crystal & symmetry & case & functional & result \\
\hline
Br2ICl & C2/m & -1.5% biaxial strain in the (001) plane & HSE06+D3 & computed minimum direct band gap 2.279 eV; E_strained − E_unstrained 0.700 meV atom⁻¹; average in-plane stress (σ_xx + σ_yy)/2 (tensile > 0) -0.205 GPa \\
trigonal Mg4Zn4S5Se3 & P3m1, trigonal & - & HSE06 & computed minimum direct band gap 2.814 eV \\
pyrophyllite dehydroxylate (Al2Si4O11) & - & ε_biax = +1.5% in the (001) plane & GW (G0W0 from PBEsol) & computed minimum direct band gap 7.131 eV \\
monoclinic NaLi3B2F10 & C2/m, monoclinic & ε_biax = +0.5% in the (001) plane & HISS & computed minimum direct band gap 10.88 eV; E_strained − E_unstrained 0.157 meV atom⁻¹; average in-plane stress (σ_xx + σ_yy)/2 (tensile > 0) 0.433 GPa \\
orthorhombic CaInCl3 & Cmcm, orthorhombic & - & HSE12+SOC & computed minimum direct band gap 4.666 eV \\
rhombohedral LuC3O6H3 & R3m, rhombohedral & - & DD-RSH-CAM & computed minimum direct band gap 8.262 eV \\
cubic KBaBi & F-43m, cubic & - & HSE06 & computed minimum direct band gap 1.749 eV \\
orthorhombic Y2ScInN4 & Cmmm, orthorhombic & +2.4% equibiaxial strain in (001), other strain components zero & HSE06 & computed minimum direct band gap 1.802 eV \\
rhombohedral TaTe2H & R3m, rhombohedral & - & r²SCAN+rVV10 & computed minimum direct band gap 1.929 eV \\
Li4ZnN2 & R-3m & - & HSE06 & computed minimum direct band gap 3.099 eV \\
alpha-Zn2V2O7 & - & - & DD-RSH-CAM+SOC & computed minimum direct band gap 5.901 eV \\
trigonal BaPtWO6 & P312, trigonal & - & LDA & computed minimum direct band gap 1.784 eV \\
monoclinic BaSiP2O8 & C2/m, monoclinic & under uniaxial strain of -2% in the [010] direction & HSE06 & computed minimum direct band gap 7.373 eV \\
rhombohedral MgCN2 & R-3m, rhombohedral & +1% axial strain along [0001] at fixed cross-section & HSE06 & computed minimum direct band gap 5.924 eV; E_strained − E_unstrained 1.250 meV atom⁻¹; stress along the uniaxial loading direction (positive for tension) 3.919 GPa \\
tetragonal GeTiN2O & I4mm, tetragonal & - & TASK & computed minimum direct band gap 1.903 eV \\
GeSiC2 & P-4m2 & +2.4% biaxial strain in the (001) plane, other dimensions held & HSE06 & computed minimum direct band gap 2.583 eV \\